Computed values

Calculations on RuTi<sub>2</sub>Mg<sub>3</sub> in P4/mmm (fixed Mg<sub>3</sub>Sc<sub>2</sub>Ru cell) with HSE12+SOC (remark: doubtful: the run may have ended in a false, metastable or unconverged electronic or spin state) yield a density of states within about 0.2 eV of the Fermi level of 0.578 states/eV per atom.